crystal	space group	case	method	remark	result	lab value
CSi7	R3, #146	Al dopant on a Si site (site 2 of 3), 1 in 28	GFN1-xTB (tight binding)	-	near-Fermi-level density of states (DOS, window half-width ≈ 0.4 eV) 0.248 states/eV per atom	-
CHfN2Zr2	P-3m1, #164	B dopant on a C site, 1 in 4	RPBE	-	near-Fermi-level density of states (DOS, window half-width ≈ 0.4 eV) 0.269 states/eV per atom	-
Br2PRbTi	P-6m2, #187	neutral Cu interstitial, 35-atom cell	DFT-PBEsol	-	near-Fermi-level density of states (DOS, window half-width ≈ 0.4 eV) 0.307 states/eV per atom	-
B2 AlRu	Pm-3m	Nb substituting for Al, 25% Nb	rSCAN	-	near-Fermi-level density of states (DOS, window half-width ≈ 0.4 eV) 0.501 states/eV per atom	-
C38-type manganese aluminum germanide	-	neutral antisite Al on the Mn sublattice, 24-atom cell	DFT-PBEsol	-	near-Fermi-level density of states (DOS, window half-width ≈ 0.4 eV) 0.533 states/eV per atom; spin polarization P close to the Fermi level -32.83 %; net spin magnetic moment per cell 11.51 μ_B; maximum local spin moment 2.033 μ_B	-
FeNi	C2, #5	-	DFT (r2SCAN)	-	near-Fermi-level density of states (DOS, window half-width ≈ 0.4 eV) 0.655 states/eV per atom; spin polarization P close to the Fermi level -59.23 %; maximum local spin moment 3.000 μ_B	Fe0.5Ni0.5 (alloy, Fm-3m): ordered moment = 2.6 μB (for Fe, neutron diffraction and magnetometry)
ordered Na0.5Li0.5Ag3	C2/m, #12	-	DFT-PBE	-	near-Fermi-level density of states (DOS, window half-width ≈ 0.4 eV) 0.279 states/eV per atom	-
RuCuAl3	I4mm	-	DFT-PBE	doubtful	near-Fermi-level density of states (DOS, window half-width ≈ 0.4 eV) 0.297 states/eV per atom	-
ordered Sr0.625Ca0.375	I4/mmm, #139	La dopant on a Ca site (next to 2 Ca and 10 Sr), 1 in 12	DFT-PBEsol	-	near-Fermi-level density of states (DOS, window half-width ≈ 0.4 eV) 1.186 states/eV per atom	-
BiSe4Ta	P-6m2, #187	under -1.5% of biaxial strain in the (0001) plane	PBE+D3(BJ)	-	near-Fermi-level density of states (DOS, window half-width ≈ 0.4 eV) 0.665 states/eV per atom	-
C3Nb2Ta2	Cm, #8	-	WC	-	near-Fermi-level density of states (DOS, window half-width ≈ 0.4 eV) 0.355 states/eV per atom	-
AlCu3	P21/m, #11	-	revPBE	-	near-Fermi-level density of states (DOS, window half-width ≈ 0.4 eV) 0.273 states/eV per atom	-